Calculated properties

compound  case  theory  remark  calculated E_g (counting any defect levels) [eV]
HfO2 (Pca2₁) doped with Ce at 6.25% of the cation sublattice  (111) film at +2% biaxial strain, one quasi-random Hf30Ce2O64 cell  GGA-PBEsol  not checked against measurements  2.02